First-principles data

revTPSS run on SnGe6Si [P3m1], at 1 GPa finished: computed energy band gap = 0.00 eV
DFT (PBEsol) run on As2CsV [Fd-3m, #227] finished: volume = 35.6 Å³ per atom